First-principles data

formula  space group  method  result
triclinic MnFe$_{3}$Sb$_{2}$P$_{6}$O$_{24}$  P1, no. 1  r2SCAN+U  computed band gap 2.00 eV
Sr3InP3  Pnma  r2SCAN+rVV10  bulk over shear modulus 1.61; longitudinal sound speed 4.53 km/s; transverse sound speed 2.64 km/s; mean sound speed 2.92 km/s; Debye temperature 289 K; minimum lattice thermal conductivity 0.60 W/(m K)
tetragonal Sn$_{2}$TlCs$_{2}$Br$_{7}$  I4/mmm, no. 139  r2SCAN+rVV10  energy of formation -1.23 eV/atom
orthorhombic Pd$_{3}$NaH$_{2}$  Cmmm, no. 65  r2SCAN  resistivity times mean free path along worst axis 25.0 ×10⁻¹⁶ Ω m²